First-principles data

triclinic Ga₂ZnSeSTe₂ [P1] (-3% (100) biaxial strain, out-of-plane dimension fixed) was studied in r2SCAN, where its lowest optical phonon at the zone centre (negative if imaginary) equals 70.50 cm⁻¹, its mean electronic relative permittivity equals 7.881 and its long-wavelength refractive index (mean over directions) equals 2.807.